First-principles data

crystal	symmetry	method	result
NaBa3O (010) surface	Amm2, #38	DFT-r2SCAN	E_vac − E_F 2.3 eV
BaCaMgP2	Cmc21, #36	DFT-HSE06	E_f -1.1 eV per atom
Sc6Se5	R3m, #160	DFT-r2SCAN	V/N 21 Å³/atom
barium tritelluride	P-421m, #113	DFT-r2SCAN	ρ 5.96 g cm⁻³; decomposition energy ΔE_d (compound minus competing phases) 6 meV/atom; energy of cohesion 3.28 eV per atom
CaGe3Se4	R3m	r2SCAN+rVV10	magnetization M 0.0 Bohr magnetons per atom
PbLa2S4	I-42d	DFT-r2SCAN	incompressibility 68 GPa
RaCu2O3	Cmmm	r2SCAN+U	maximum local magnetic moment 0.57 μB; volume magnetization μ_0M 0.00 T; lowest energy among non-FM spin configurations, referenced to FM -162 meV per magnetic atom
CdBeS2	I-42d	strained cells' levels (r2SCAN, without spin-orbit coupling)	DP constant for holes 1.0 eV